Computed values

According to r²SCAN+D4, Cl4SSc4Se3 (space group P2/c, #13) has a mass per unit volume of 3.34 g/cm^3 and a decomposition energy (negative if stable) of 12 meV atom⁻¹.
According to r2SCAN, Li2NaNi2O4 (space group C2/m, #12) has a volume per atom of 10.3 Å3/atom.
According to r2SCAN, Nb2Si (space group Fddd, #70) has a total magnetic moment per atom of 0.00 Bohr magnetons per atom.
According to HSE06, Ba6Ca2ZnSe3O18 (space group P-3m1) has a volume per atom of 13.3 Å3/atom.
According to r²SCAN+rVV10, As6Ga3In3Te4Zn4 (space group Pc, #7) has a bulk modulus B of 60 GPa.
According to r2SCAN, the (101) surface of In8Ga3AlAs12 (space group P1) has a specific surface energy of 0.62 J m-2.
At the r2SCAN level, the (110) surface of NaBiS2 (space group Fd-3m) shows a specific surface energy of 0.37 J m-2.
At the r2SCAN level, CuGe8Ir7 (space group Pm, #6) shows an E_f of -0.32 eV/atom.
According to r2SCAN, CaO5PbSi (space group C2/c, #15) has a volume per atom of 13.0 Å3/atom.
At the r2SCAN level, C2Hf2TaTe (space group P-3m1, #164) shows a total magnetic moment per atom of 0.00 Bohr magnetons per atom.
At the r²SCAN+rVV10 level, the (0001) As3Ba5 surface (space group P63/mcm, #193) shows a specific surface energy of 0.56 J m-2.
At the r2SCAN level, SbSeSi4Zr3 (space group Amm2, #38) shows a total magnetic moment per atom of 0.00 Bohr magnetons per atom.